When monoclinic ZrTiPSe₂ (space group P2/m, #10) is calculated with DFT (r2SCAN) (remark: doubtful: it includes the strain energy of another functional's geometry), the Ti₂PSe₂–Zr₂PSe₂ mixing energy (R3̄m endmembers as reference) is 26.45 meV/atom.